Crystal, Symmetry, System, Theory, Remark, Most positive thermodynamically stable charge state [e], Lower end of the stable charge-state range [e]
luzonite Ga3AlAs4, P-43m, "C on Ga's site, an ordered alloy", r²SCAN with HSE06 band edges, this method missed its lab check, 1, -1
rhombohedral TiBaO3, -, Pb replacing Ba (Pb_Ba), r²SCAN with HSE06 band edges, a further charge may be stable, 2, 0.00